Calculated properties

amorphous InGaO_x (In/Ga = 1/2), O atom (bonded to 1 In and 2 Ga at 1.89 to 2.06 Å), no defects, quench #3 | LAK on r2SCAN geometries (remark: such values missed their lab check; a learned potential made the glass) | quadrupole coupling C_Q of ¹⁷O 4.29 MHz
amorphous GaZnO_x (Ga/Zn = 1/1), O atom (bonded to 4 Zn; 3.14 Å from the defect) at an O vacancy (charge 0; the missing O was bonded to 2 Ga and 2 Zn; nearest metals Ga at 1.2 Å, Ga at 1.6 Å, Zn at 2.4 Å, Zn at 2.4 Å and Zn at 3.4 Å) | r2SCAN (remark: such values missed their lab check; a learned potential made the glass) | quadrupole coupling C_Q of ¹⁷O -1.52 MHz | field-gradient asymmetry η 0.13